First-principles data

Compound, Symmetry, Theory, Remark, E_f [eV/atom]
GaB2N2As, Fmm2, RPA@r²SCAN, -, -0.30
AgZn5Ga4, R-3m, HSE, doubtful: it includes the strain energy of another functional's geometry, 0.03
Rh4Zn3Sn, I4/mmm, r²SCAN+rVV10, -, -0.54
Ba2PdIn7, P-4m2, GGA-PBEsol, -, -0.43
CaSn2Te3, Immm, MACE-MPA-0 (machine-learned potential), -, -0.74
TiHf2TaO8, C222, SOGGA11, not the ground state; doubtful: it includes the strain energy of another functional's geometry, -2.93
Ir8Ge, I4/mmm, OFR2, doubtful: it includes the strain energy of another functional's geometry, 0.10
ZrVCu2Ga4, P4mm, r²SCAN, -, -0.23